Calculated properties

monoclinic Co2V2O7 (space group C2/m), (010) facet, d_slab = 4.2 Å / PBEsol+DMFT / largest local d moment surviving at long times in the paramagnet 2.847 μ_B / maximum instantaneous local moment of a d shell 2.878 μ_B
orthorhombic Co3Cu (space group Pmmn) / PBEsol+DMFT / largest local d moment surviving at long times in the paramagnet 1.037 μ_B / maximum instantaneous local moment of a d shell 1.667 μ_B / ratio of the quasiparticle effective mass to the band mass 2.875
tetragonal Mg12RhIn3 (space group P4/mmm), substitutional Tl on the In site (site 2 of 2), 1 of 6 replaced / PBEsol+DMFT / largest local d moment surviving at long times in the paramagnet 0.026 μ_B / maximum instantaneous local moment of a d shell 0.936 μ_B
orthorhombic ScAg2CoF7 (space group Imma), substitutional Cl on the F site (next to 1 Sc), 1 of 28 replaced / PBEsol+DMFT (remark: not the ground state) / largest local d moment surviving at long times in the paramagnet 2.924 μ_B / maximum instantaneous local moment of a d shell 2.937 μ_B
NiCu4, (110)-oriented slab, approximately 8 Å thick, {210} in cubic notation, with cobalt replacing the outermost copper / PBEsol+DMFT / largest local d moment surviving at long times in the paramagnet 1.794 μ_B / maximum instantaneous local moment of a d shell 1.915 μ_B
MnFe2Al (space group I4/mmm), Zn substituting for Al, 1 in 8 / PBEsol+DMFT / largest local d moment surviving at long times in the paramagnet 2.283 μ_B / maximum instantaneous local moment of a d shell 2.765 μ_B
monoclinic MnBSi (space group P2_1/m), (010) facet, d_slab = 5.7 Å / PBEsol+DMFT / largest local d moment surviving at long times in the paramagnet 1.111 μ_B / maximum instantaneous local moment of a d shell 2.221 μ_B / ratio of the quasiparticle effective mass to the band mass 1.825
orthorhombic Mn4CoPt3 (space group Pmmm) / PBEsol+DMFT / largest local d moment surviving at long times in the paramagnet 3.823 μ_B / maximum instantaneous local moment of a d shell 3.940 μ_B
tetragonal CoPt4 (space group I4/m) / PBEsol+DMFT / largest local d moment surviving at long times in the paramagnet 1.550 μ_B / maximum instantaneous local moment of a d shell 1.882 μ_B / ratio of the quasiparticle effective mass to the band mass 2.425
NiPtSi2 (space group Pmn21) / PBEsol+DMFT / largest local d moment surviving at long times in the paramagnet 0.039 μ_B / maximum instantaneous local moment of a d shell 0.981 μ_B / ratio of the quasiparticle effective mass to the band mass 1.082
monoclinic Cr2MnZnF8 (space group C2/m), (100) facet, d_slab = 10.2 Å / PBEsol+DMFT (remark: not the ground state) / largest local d moment surviving at long times in the paramagnet 4.931 μ_B / maximum instantaneous local moment of a d shell 4.938 μ_B
tau-MnAl, substitutional Ag on the Mn site, 1 of 16 replaced / PBEsol+DMFT / largest local d moment surviving at long times in the paramagnet 2.641 μ_B / maximum instantaneous local moment of a d shell 3.026 μ_B
tetragonal Co8Ni (space group I4/mmm) / PBEsol+DMFT / largest local d moment surviving at long times in the paramagnet 0.843 μ_B / maximum instantaneous local moment of a d shell 1.642 μ_B
tetragonal LaMn12 (space group I4/mmm) / PBEsol+DMFT / largest local d moment surviving at long times in the paramagnet 2.409 μ_B / maximum instantaneous local moment of a d shell 2.979 μ_B
NbVFe2 (space group P4/mmm), W substituting for V, 1 in 8 / PBEsol+DMFT / largest local d moment surviving at long times in the paramagnet 0.974 μ_B / maximum instantaneous local moment of a d shell 1.955 μ_B
wolframite NiWO4, (110) facet, d_slab = 10.6 Å / PBEsol+DMFT (remark: not the ground state) / largest local d moment surviving at long times in the paramagnet 1.864 μ_B / maximum instantaneous local moment of a d shell 1.907 μ_B